DFT results

We ran r²SCAN+rVV10 on a rearranged form of fluorinated α-Al2O3(1-102), with terminal F and bridging F, after adsorbing 3.3 HF per nm² (1.22 nm² cell) (remark: a rebuilt layer, which a real surface needn't reach; from a provisional projection) and found that its bond-averaged ICOHP before surface treatment for the retained back bonds to aluminum of a raised surface oxygen atom binding 1 added H is -5.21 eV and its bond-averaged ICOHP after modification between a lifted surface O bound to 1 added H and the Al neighbours to which it is still back-bonded is -5.54 eV.